First-principles data

[r²SCAN+U] K2Cu3RuF12 (R-3m): mean Bader atomic volume of potassium = 23.5 Å³, mean Bader atomic volume of copper = 9.1 Å³, mean Bader atomic volume of ruthenium = 10.6 Å³, mean Bader atomic volume of fluorine = 15.0 Å³